Calculated properties

With r2SCAN+rVV10, we obtain for the reaction H2O(g) → O(surface) + H2(g) on RuAl(110) slab, initially bare, with O surface coverage of 16.0 atoms per square nanometre (cell area 1.00 nm²) (remark: this method missed its lab check; a rebuilt layer, which a real surface needn't reach; r2SCAN+rVV10's magnetism here may be an artefact) an average ΔE of reaction over the coverage range from zero to the present coverage of -1.51 eV.
Calculations on the reaction HF(g) → HF(surface, split or whole) on rearranged OH-terminated amorphous InGaZnO₄ after adsorption of 5.2 HF/nm² (cell area 1.16 nm²) with r2SCAN+rVV10 (remark: not checked against measurements; a rebuilt layer, which a real surface needn't reach; one patch of a glass that a learned potential made) yield an average ΔE of reaction over the coverage range from zero to the present coverage of -1.35 eV and a coverage-averaged reaction energy, 3.4 nm⁻² → this coverage of -1.08 eV.
With r2SCAN+rVV10, we obtain for the reaction N(surface) + 3/2 Cl2(g) → 3 Cl(surface) + 1/2 N2(g) on reconstructed clean β-Si₃N₄(0001) surface after replacement of 1.3 N atoms per nm² with 3 Cl each (cell area 1.50 nm²) (remark: not checked against measurements; a rebuilt layer, which a real surface needn't reach; its edge-sharing tetrahedra may be unusually reactive) an average ΔE of reaction over the coverage range from zero to the present coverage of -9.29 eV.
Calculations on the reaction Cl(g) → Cl(surface) on Ni(111) surface carrying 9.6 adsorbed chlorine atoms per nm², with no termination before adsorption (cell area 0.62 nm²) with r2SCAN+rVV10 (remark: this method missed its lab check) yield an average ΔE of reaction over the coverage range from zero to the present coverage of -3.34 eV.
With RPBE//r2SCAN+rVV10, we obtain for the reaction HBr(g) → HBr(surface, split or whole) on Ge(100) slab with HBr uptake of 1.6 molecules per square nanometre, built from the bare p(2×2) surface with buckled dimers (cell area 1.28 nm²) (remark: r2SCAN+rVV10 missed its lab check on metals) an average ΔE of reaction over the coverage range from zero to the present coverage of -1.45 eV and a coverage-averaged reaction energy, 0.8 nm⁻² → this coverage of -1.45 eV.
Calculations on the reaction HF(g) → F(surface) + 1/2 H2(g) on AlN(101̄0) slab, initially bare, with F surface coverage of 6.5 atoms per square nanometre (cell area 0.93 nm²) with r2SCAN+rVV10 (remark: not checked against measurements; a rebuilt layer, which a real surface needn't reach) yield an average ΔE of reaction over the coverage range from zero to the present coverage of -1.60 eV.
Calculations on the reaction 1/2 H2(g) → H(surface) on W(110) surface carrying 4.7 adsorbed hydrogen atoms per nm², with no termination before adsorption (cell area 0.85 nm²) with RPBE//r2SCAN+rVV10 (remark: r2SCAN+rVV10 missed its lab check) yield an average ΔE of reaction over the coverage range from zero to the present coverage of -0.61 eV and a coverage-averaged reaction energy, 3.5 nm⁻² → this coverage of -0.58 eV.
With rev-vdW-DF2//r2SCAN+rVV10, we obtain for the reaction HCl(g) → HCl(surface, split or whole) on initially clean monoclinic ZrO₂(1̄11) with 10.5 HCl per nm² adsorbed (cell area 1.33 nm²) (remark: not checked against measurements; a rebuilt layer, which a real surface needn't reach) an average ΔE of reaction over the coverage range from zero to the present coverage of -0.90 eV and a coverage-averaged reaction energy, 6.8 nm⁻² → this coverage of -0.18 eV.
Calculations on the reaction O(surface) + 2 HBr(g) → 2 Br(surface) + H2O(g) on initially clean α-Al₂O₃(0001) slab in which 5.1 oxygen atoms per nm² have each been exchanged for 2 Br (cell area 1.37 nm²) with rev-vdW-DF2//r2SCAN+rVV10 (remark: not checked against measurements; a rebuilt layer, which a real surface needn't reach) yield an average ΔE of reaction over the coverage range from zero to the present coverage of -0.71 eV and a coverage-averaged reaction energy, 2.9 nm⁻² → this coverage of 0.40 eV.
With HSE06//r2SCAN+rVV10, we obtain for the reaction 1/2 F2(g) → F(surface) on initially bare Si(100), with buckled dimers (p(2×2)), after adsorbing 1.7 F per nm² (1.18 nm² cell) (remark: r2SCAN+rVV10 missed its lab check on metals) an average ΔE of reaction over the coverage range from zero to the present coverage of -4.77 eV.
With r2SCAN+rVV10, we obtain for the reaction HF(g) → HF(surface, split or whole) on initially bare Si0.5Ge0.5(100), with buckled dimers (p(2×2)), after adsorbing 1.6 HF per nm² (cell area 1.23 nm²) (remark: this method missed its lab check on metals; one random arrangement of the alloy) an average ΔE of reaction over the coverage range from zero to the present coverage of -2.69 eV and a coverage-averaged reaction energy, 0.8 nm⁻² → this coverage of -2.76 eV.
Calculations on the reaction O(surface) + 2 HF(g) → 2 F(surface) + H2O(g) on α-cristobalite SiO2(101) with 4.9 F per nm², after replacing 0.6 O per nm² by 2 F each (1.63 nm² cell) with r2SCAN+rVV10 (remark: not checked against measurements) yield an average ΔE of reaction over the coverage range from zero to the present coverage of -0.83 eV.
With HSE06//r2SCAN+rVV10, we obtain for the reaction 1/2 F2(g) → F(surface) on F/diamond(100), coverage 4.0 F nm⁻², adsorbed on the clean 2×1 reconstruction with symmetric dimers (cell area 1.01 nm²) (remark: r2SCAN+rVV10 missed its lab check on metals; r2SCAN+rVV10's magnetism here may be an artefact) an average ΔE of reaction over the coverage range from zero to the present coverage of -3.92 eV and a coverage-averaged reaction energy, 2.0 nm⁻² → this coverage of -3.92 eV.
With RPBE//r2SCAN+rVV10, we obtain for the reaction 1/2 Br2(g) → Br(surface) on Cu(100) surface carrying 1.0 adsorbed bromine atoms per nm², with no termination before adsorption (cell area 1.01 nm²) (remark: r2SCAN+rVV10 missed its lab check) an average ΔE of reaction over the coverage range from zero to the present coverage of -1.52 eV.
Calculations on the reaction HCl(g) → Cl(surface) + 1/2 H2(g) on Mo(100) surface carrying 10.1 adsorbed chlorine atoms per nm², with no termination before adsorption (cell area 0.79 nm²) with r2SCAN+rVV10 (remark: this method missed its lab check; r2SCAN+rVV10's magnetism here may be an artefact) yield an average ΔE of reaction over the coverage range from zero to the present coverage of -2.09 eV.
With rev-vdW-DF2//r2SCAN+rVV10, we obtain for the reaction O(surface) + Br2(g) → 2 Br(surface) + 1/2 O2(g) on initially bare monoclinic HfO2(-111), after replacing 0.8 O per nm² by 2 Br each (1.31 nm² cell) (remark: not checked against measurements) an average ΔE of reaction over the coverage range from zero to the present coverage of -0.57 eV.